{"formula": "SmPd4In3", "sg": "Im-3m", "xc": "DFT-r2SCAN", "mean atomic volume [Å3/atom]": 18.8}